Simulation summary

r2SCAN+rVV10 run on tetragonal SnLa2CaO (space group P4/mmm, #123) finished: colour CIELAB (L*) = 69, colour CIELAB (a*) = 0.00, colour CIELAB (b*) = -5, colour CIELAB (C*) = 5